Computed values

near-interfacial O_i defect in an a-Al2O3/a-InGaZn4O7 stack, InGaZn4O7 (amorphous), 0.6 Å in from interface 2, first coordination shell 1 In + 1 O + 1 Zn at defect charge 0 vs. 1 Al + 2 In + 1 Zn at -2 | HSE06 hybrid DFT (remark: one site in one model; shallow levels aren't counted) | preferred charge state for a Fermi level at the valence band top of amorphous InGaZn4O7 0.00 e | thermodynamically stable charge state for EF at the a-InGaZn4O7 CBM -2 e
V_O with added N near the a-HfO2/a-InGaZn4O7 interface, at a depth of 0.9 Å in amorphous InGaZn4O7 from interface 2 | r2SCAN meta-GGA (remark: one site in one model; shallow levels aren't counted; includes a wider rearrangement of the stack) | preferred charge state for a Fermi level at the valence band top of amorphous InGaZn4O7 4 e | thermodynamically stable charge state for EF at the a-InGaZn4O7 CBM -1 e